Computed values

## amorphous indium gallium zinc oxide (In:Ga:Zn = 4:2:3 in atomic ratio) with interstitial chlorine, at a site where it rests at charge -1 as a chloride ion, with Cl bonded to Zn at 2.56 Å, In at 2.60 Å, Zn at 2.82 Å, In at 2.98 Å, Fermi level at the conduction band minimum, against ½Cl2
HSE06 results
remark: a learned potential made the glass; not checked against measurements; one site in one model; includes a lasting rearrangement of the glass
E_form, charge state -1: -0.20 eV

## α-cristobalite SiO2(101) with 4.9 single silanols per nm², reaction O-Hf(NEtMe)3* + H2Se → O-Hf(NEtMe)2(SeH)* + HNEtMe (co-reactant's ligand exchange; following O-H* + Hf(NEtMe)4 → O-Hf(NEtMe)3* + HNEtMe; the grafted Hf is bonded to one O and one OH of the surface), 1.63 nm² cell
r2SCAN+rVV10 results
remark: this method missed its lab check on barriers; a lower path may exist; other bonds change too
energy barrier of the reverse surface reaction, from adsorbed products: 0.74 eV

## elementary step TiF4* + AlI3* → AlFI3* + TiF3* on Al-terminated Al3Ti(110)
RPBE//rev-vdW-DF2 results
remark: only an estimate, as no saddle converged; further bonds break past the saddle
barrier height from the separately adsorbed reactants: 2.51 eV

## dissociative ionization of gaseous W(C6H6)(CO)2 by electron impact to give W(C6H6)(CO) + CO⁺ + 2 e⁻
B2GP-PLYP-D3(BJ)//ωB97X-D3(BJ) results
remark: not checked against measurements
0 K thermochemical limit for the reaction: 16.59 eV

## single Ag atom on suspended h-BN monolayer with a tetravacancy centred on one N whose 6 edge atoms are substituted by O, where it lands
r2SCAN+rVV10 results
remark: this method missed its lab check
distance from the sheet's mid-plane: 1.64 Å

## amorphous ternary oxide containing indium and zinc in a mole ratio of 1 to 3, O atom (bonded to 1 In and 3 Zn; 2.53 Å from the defect) at interstitial H (charge -1; as H on metal; nearest metals Zn at 1.6 Å, Zn at 1.8 Å, In at 2.2 Å, Zn at 2.6 Å and Zn at 3.4 Å)
r2SCAN results
remark: not checked against measurements; a learned potential made the glass; usually not the lowest form at this charge; includes a lasting rearrangement of the glass; without the cell's charged background, about 0.2 eV higher per unit of positive charge; with the core hole its sign may differ
initial-state O 1s binding energy relative to the average for oxygen in the defect-free film: -0.17 eV
O 1s binding energy shift without final-state effects, relative to the same atom in the absence of the defect: -0.06 eV

## polar orthorhombic (Pca21) ZrO2 with Ti on 18.8% of the cation sites, stress-free, one quasi-random Zr26Ti6O64 cell
PBEsol results
remark: not checked against measurements
one third of the trace of the optical dielectric tensor: 5.88

## low-density a-InGaZnO4 (ρ = 4.75 g/cm³), O atom (bonded to 2 Ga and 1 Zn; 3.89 Å from the defect) at interstitial H (charge +1; as a hydroxyl; nearest metals Ga at 2.4 Å, Ga at 2.6 Å, Zn at 2.7 Å, Zn at 2.9 Å and In at 3.2 Å)
LAK on r2SCAN geometries results
remark: such values missed their lab check; a learned potential made the glass
electric quadrupole coupling constant C_Q of the O-17 nucleus: 3.25 MHz

## CH3C(CH3)NH(a) → CH3C(CH3)N(a) + H(a) on the Si-terminated (10-12) face of TaSi2
harmonic transition-state theory on optB88-vdW//rev-vdW-DF2 results
remark: the same calculation in rev-vdW-DF2 missed its lab check on barriers; the surface itself rearranges
log10 of the forward rate coefficient in s⁻¹ at 200 °C: 4.8
log10 of the forward rate coefficient in s⁻¹ at 300 °C: 6.4
log10 of the forward rate coefficient in s⁻¹ at 400 °C: 7.5
log10 of the reverse reaction rate per site in s⁻¹ at unit coverages and 300 °C: 1.2
log10 of the reaction probability per incident gas molecule at 300 °C: 0.0

## CsCl-type NiAl, Ti substitutional on Al
RPBE results
remark: not checked against measurements
diagonal component of the isotropic elastic dipole tensor, P11 = P22 = P33 (positive for lattice expansion): 3.2 eV

## cubic IrAl [Pm-3m, #221], free-standing (110) nanofilm (thickness 1.06 nm), 5 atomic layers
r2SCAN results
remark: not checked against measurements
excess energy with respect to bulk at 0 K: 0.327 eV atom⁻¹
(E − E_bulk)/A at 0 K (A the nominal surface area): 2.07 J m⁻²

## a 5-layer stack of BN in Ab Bc Ca Bc Cb stacking, sites lettered from the bottom, anions in capitals
optB86b-vdW results
remark: not checked against measurements
vdW gap d_vdW between layers 1 and 2 from the bottom (atomic plane to atomic plane): 3.258 Å
vdW gap d_vdW between layers 2 and 3 from the bottom (atomic plane to atomic plane): 3.249 Å
vdW gap d_vdW between layers 3 and 4 from the bottom (atomic plane to atomic plane): 3.247 Å
vdW gap d_vdW between layers 4 and 5 from the bottom (atomic plane to atomic plane): 3.271 Å

## polar orthorhombic HfO2 [Pca21, #29], C substitutional on O, charge +1, spin 1/2, on the O site with 4 Hf at a mean 2.18 Å, about C1 symmetry, nucleus: O with 3 Hf at 2.04 to 2.22 Å, 2.56 Å from the atom with the most spin
DD-PBE0 on HSE06 geometries results
remark: the electron may be partly the host's own
isotropic ¹⁷O HFCC: -20.5 MHz
oxygen-17 anisotropic hyperfine constant b, defined by A∥ = a + 2b: -6.66 MHz
¹⁷O CQ: 1.90 MHz
∫(ρ↑ − ρ↓) dV over the atom's Voronoi cell: 0.044 electrons

## bulk SnO2 (P42/mnm) in which Bi substitutes for 6.25 mol% of the Sn (dopant density 1.7×10²¹ cm⁻³), periodic array of neutral dopants, at the undoped r2SCAN lattice, no spin-orbit coupling
r2SCAN results
remark: not checked against measurements; its carriers are neither clearly free nor bound
doping-induced valence band edge shift (aligned at the host cores): -0.034 eV
Bloch character retained by the valence band edge: 99 %
Bi contribution to the valence band maximum: 0.0 %
energy of the minority-spin valence band edge relative to the majority-spin edge: 0.021 eV

## interstitial O in amorphous In2O3, charge -2, as an oxide ion, with O bonded to In at 2.13 Å, In at 2.17 Å, In at 2.20 Å, In at 2.21 Å
r2SCAN results
remark: a learned potential made the glass
wavenumber of the highest harmonic normal mode of the defect in a frozen host: 544 cm⁻¹
Bader effective charge of that O: -1.31 e

## one Cd atom on free-standing graphene with a divacancy whose 4 rim atoms each carry one H
rev-vdW-DF2 on r2SCAN+rVV10 geometries results
remark: the same calculation in r2SCAN+rVV10 missed its lab check
binding energy at the most stable site, relative to the free atom (positive = bound): 0.17 eV
energy of the transition state for crossing the sheet, with the free atom as zero: 3.93 eV
most favorable site energy, adatom on the perfect sheet as reference: -0.03 eV
ΔETS for passing through the sheet (ref. adatom on pristine sheet): 4.07 eV